Re7B3 (P63mc) (r2SCAN structure) was studied in DFT (r2SCAN), where its resistivity–mean free path product for transport along a, constant-λ approximation equals 16.8 ×10⁻¹⁶ Ω m², its product of bulk resistivity and electron mean free path for current along c, with constant mean free path equals 14.1 ×10⁻¹⁶ Ω m² and its product of bulk resistivity and electron mean free path ρ_0λ (constant λ, conductivity averaged over directions) equals 15.8 ×10⁻¹⁶ Ω m².
pyrite-type copper diselenide (r2SCAN-relaxed structure) was studied in DFT (PBEsol), where its resistivity–mean free path product, constant-λ approximation equals 15.2 ×10⁻¹⁶ Ω m².
Nb7As4 (C2/m) (r2SCAN structure, axes b < c < a) was studied in DFT (r2SCAN), where its product of bulk resistivity and electron mean free path ρ_0λ (constant λ, conductivity averaged over directions) equals 22.3 ×10⁻¹⁶ Ω m².
Within r2SCAN with spin–orbit coupling, D019 ZrNi3 (P63/mmc) (r2SCAN structure) is found to have a resistivity–mean free path product for transport along a, constant-λ approximation of 49.8 ×10⁻¹⁶ Ω m², a product of bulk resistivity and electron mean free path for current along c, with constant mean free path of 18.4 ×10⁻¹⁶ Ω m² and a product of bulk resistivity and electron mean free path ρ_0λ (constant λ, conductivity averaged over directions) of 31.8 ×10⁻¹⁶ Ω m².
CrB-type HfAl was studied in DFT (PBEsol) (remark: not checked against measurements), where its resistivity–mean free path product for transport along a, constant-λ approximation equals 7.07 ×10⁻¹⁶ Ω m², its ρλ along the b axis at constant λ equals 21.2 ×10⁻¹⁶ Ω m², its product of bulk resistivity and electron mean free path for current along c, with constant mean free path equals 19.8 ×10⁻¹⁶ Ω m² and its direction-averaged ρ₀λ product (constant mean free path approximation) equals 12.5 ×10⁻¹⁶ Ω m².
lacunar spinel GaTa4Se8 (r2SCAN-relaxed structure) was studied in DFT (r2SCAN), where its resistivity–mean free path product, constant-λ approximation equals 48.1 ×10⁻¹⁶ Ω m².
Within RPBE, orthorhombic ZrIr (Cmcm) (remark: not checked against measurements) is found to have a resistivity–mean free path product for transport along a, constant-λ approximation of 9.86 ×10⁻¹⁶ Ω m², a ρλ along the b axis at constant λ of 44.2 ×10⁻¹⁶ Ω m², a product of bulk resistivity and electron mean free path for current along c, with constant mean free path of 20.6 ×10⁻¹⁶ Ω m² and a direction-averaged ρ₀λ product (constant mean free path approximation) of 17.4 ×10⁻¹⁶ Ω m².
Within hybrid DFT (HSE06), tetragonal Ti2Rh (I4/mmm) (r2SCAN-relaxed structure) is found to have a resistivity–mean free path product for transport along a, constant-λ approximation of 13.1 ×10⁻¹⁶ Ω m², a product of bulk resistivity and electron mean free path for current along c, with constant mean free path of 25.0 ×10⁻¹⁶ Ω m² and a product of bulk resistivity and electron mean free path ρ_0λ (constant λ, conductivity averaged over directions) of 15.6 ×10⁻¹⁶ Ω m².
Within DFT (PBEsol), monoclinic AuAl (P2_1/m) (remark: not checked against measurements) is found to have a (ρλ)_xx along a, constant mean free path of 18.4 ×10⁻¹⁶ Ω m², a (ρλ)_yy along b, constant mean free path of 14.9 ×10⁻¹⁶ Ω m², a resistivity–mean-free-path product ρλ, zz, constant-λ approximation of 10.2 ×10⁻¹⁶ Ω m², a (ρλ)_xz, constant mean free path of 0.903 ×10⁻¹⁶ Ω m² and a direction-averaged ρ₀λ product (constant mean free path approximation) of 13.6 ×10⁻¹⁶ Ω m².
Within DFT (r2SCAN), orthorhombic LaRhIn2 (Cmcm) (structure optimized with r2SCAN, axes chosen so that b > c > a) is found to have a resistivity–mean free path product for transport along a, constant-λ approximation of 22.1 ×10⁻¹⁶ Ω m², a ρλ along the b axis at constant λ of 20.8 ×10⁻¹⁶ Ω m², a product of bulk resistivity and electron mean free path for current along c, with constant mean free path of 17.3 ×10⁻¹⁶ Ω m² and a product of bulk resistivity and electron mean free path ρ_0λ (constant λ, conductivity averaged over directions) of 19.9 ×10⁻¹⁶ Ω m².
trigonal IrGe4 (P3_121) (r2SCAN-relaxed structure) was studied in r2SCAN with spin–orbit coupling, where its resistivity–mean free path product for transport along a, constant-λ approximation equals 79.7 ×10⁻¹⁶ Ω m², its product of bulk resistivity and electron mean free path for current along c, with constant mean free path equals 23.5 ×10⁻¹⁶ Ω m² and its product of bulk resistivity and electron mean free path ρ_0λ (constant λ, conductivity averaged over directions) equals 44.4 ×10⁻¹⁶ Ω m².
D019 Al3Y (P63/mmc) was studied in r2SCAN with spin–orbit coupling (remark: not checked against measurements), where its resistivity–mean free path product for transport along a, constant-λ approximation equals 26.5 ×10⁻¹⁶ Ω m², its product of bulk resistivity and electron mean free path for current along c, with constant mean free path equals 11.0 ×10⁻¹⁶ Ω m² and its direction-averaged ρ₀λ product (constant mean free path approximation) equals 18.0 ×10⁻¹⁶ Ω m².